First-principles data

- CN$_2$Ta$_2$Zr in Cm, #8: SevenNet-l3i5 (machine-learned potential) (remark: without LO-TO splitting) highest Γ-point phonon frequency 667 cm⁻¹